Computed values

[rev-vdW-DF2] [CH3][N]1[Si]2[N]([CH3])[C]12[CH3] adsorbed on Ni(111): shortest Si–Ni bond length between adsorbate and surface = 2.19 Å, longest intra-adsorbate C-N bond length = 1.44 Å, longest intra-adsorbate N-Si bond length = 1.87 Å, adsorbate Si–C bond length = 2.33 Å, C-C bond length of the adsorbed species = 1.49 Å